DFT results

Task: estimate the DFT-r2SCAN result for intermetallic Zr₁₂RhIn₃ (space group #123).
Answer: electrons per atom (filled shells, In 5p) 2.5 and band centre from the Fermi level (filled shells, In 5p) -2.29 eV

Task: estimate the DFT-r2SCAN result for CaYCu₂Si₄ (calcium yttrium copper silicide) (space group #38).
Answer: electrons per atom (filled shells, Y 4d) 2.3, band centre from the Fermi level (filled shells, Y 4d) -2.86 eV, electrons per atom (filled shells, Cu 3d) 9.7, band centre from the Fermi level (filled shells, Cu 3d) -4.19 eV, electrons per atom (filled shells, Si 3p) 3.2 and band centre from the Fermi level (filled shells, Si 3p) -3.67 eV

Task: estimate the DFT-r2SCAN result for intermetallic Sc₉In₂Ga (space group #123).
Answer: electrons per atom (filled shells, Sc 3d) 1.8, band centre from the Fermi level (filled shells, Sc 3d) -1.08 eV, electrons per atom (filled shells, In 5s) 1.2, band centre from the Fermi level (filled shells, In 5s) -5.91 eV, electrons per atom (filled shells, In 5p) 2.9 and band centre from the Fermi level (filled shells, In 5p) -1.93 eV

Task: estimate the DFT-r2SCAN result for intermetallic ScTi₃Ga₃ (space group #176).
Answer: electrons per atom (filled shells, Ga 4p) 2.4 and band centre from the Fermi level (filled shells, Ga 4p) -2.91 eV